First-principles data

According to r2SCAN+rVV10, Rh₄CoAl₅ (P4/mmm, tetragonal) has a density of states within about 0.2 eV of the Fermi energy of 0.221 states/eV per atom, a spin polarisation near the Fermi level of 17.70 % and a highest spin moment of any atom of 0.714 μ_B. At the HSE level, WMo₂Cr (F4̄3m, cubic) (remark: doubtful: a hybrid seldom loses a moment, so this one has probably kept a false state from its start) shows a calculated E_gap (HOMO-LUMO) of 0.043 eV and a highest spin moment of any atom of 0.001 μ_B. At the MACE-MPA-0 (machine-learned potential) level, the neutral O self-interstitial (Oᵢ) in KGeO₆I (P312, trigonal) (27-atom cell, μi = μi(pure element)) shows an energy of formation of 1.39 eV. According to MS1, ZnCd₃Si₄As₈ (C2, monoclinic) has a directionally averaged hole effective mass (harmonic mean) of 0.191 m_e. At the r2SCAN+D3(BJ) level, TiRu3Al2 (P4/mmm) (remark: doubtful: it includes the strain energy of another functional's geometry) shows a ΔHf of -0.80 eV/atom. According to LDA, a Rh-for-Co substitution (RhCo) (14-fold site) in Fe₂CoPd (P4/mmm, tetragonal) (Rh doping level: 16.7%) has a density of states within about 0.4 eV of the Fermi energy of 1.031 states/eV per atom, a spin polarisation near the Fermi level of -51.70 %, a total spin magnetic moment of the cell of 44.37 μ_B and a highest spin moment of any atom of 2.849 μ_B. According to r²SCAN, Al₂InB₃P₃Sb₃ (P31m, trigonal) has a ΔHf of -0.09 eV/atom. According to GGA-PBEsol, LuInO3 (Pnma) has a ΔHf of -2.55 eV/atom. At the r²SCAN level, a neutral Ni vacancy in NiCu2 (P-3m1) (27-atom cell) shows an average outward displacement of the defect's nearest neighbors of -0.009 Å and a displacement d_max of the most displaced host atom of 0.041 Å. According to MS0, the (100) surface of ScZr2In3 (Cmmm) (4.4 Å film) has a work function φ of 3.77 eV. According to r²SCAN, the (100) MgLaZnIn₂ surface (I4̄m2, tetragonal) (9.0 Å thick film) has a density of states within about 0.2 eV of the Fermi energy of 0.598 states/eV per atom. According to GGA-PBEsol, the neutral C interstitial (Cᵢ) in HfRhNi₂ (P4/mmm, tetragonal) (periodic cell with 32 atoms) has a density of states within about 0.4 eV of the Fermi energy of 0.582 states/eV per atom, a total spin magnetic moment of the cell of 0.000 μ_B and a highest spin moment of any atom of 0.000 μ_B.